First-principles data

At the PW91 level, FePt2Ni in P4/mmm (remark: doubtful: it includes the strain energy of another functional's geometry) shows a heat of formation of -0.23 eV atom⁻¹.